First-principles data

When C11b Ti2Pd is calculated with GAM, the formation energy is -0.3 eV per atom.